Simulation summary

In experiments on Au (Fm-3m), the work function is 5.31 eV (photoelectric). According to r²SCAN, 2H-gold (11-20) (4.3 Å thick film) (remark: doubtful) has a workfunction of 5.28 eV.

At the r²SCAN level, Cd4Rb2Cs2SbAs3 [I4mm] shows an atomic volume of 32.3 A^3/atom.

At the PET-MAD-S 1.6 (machine-learned potential) level, Sc_Sb[0] in Pd5ScSb [P4/mmm] (pure-element reservoirs, 28-atom supercell) shows a formation enthalpy of -0.30 eV.

According to optB86b-vdW, HfFe2Si2 [Pbcm] has a net magnetization of 0.18 μB per atom.

At the HSE06 level, InZn2La2 (1 0 0) [P4/mbm] (10.8 Å thick film) shows a theoretical bandgap energy of 0.00 eV.

At the HSE06 level, Va_C[0] in Zr3C2 [R-3m] (supercell of 35 atoms) shows a DOS within ~0.4 eV of E_F of 0.427 states/eV per atom.

At the r²SCAN level, Zn4Cu7Ni [P-1] shows a unit-cell edge length a of 4.486 Å, a cell length b of 5.095 Å and a cell length c of 6.789 Å.

At the PBEsol level, Ba3SiS2O3 [R3m] (remark: doubtful: the cell and its end members may not have kept one structure) shows an enthalpy of mixing ΔH_mix from the P-43m end members Ba3SiO5 and Ba3SiS5 of 4.234 meV atom⁻¹.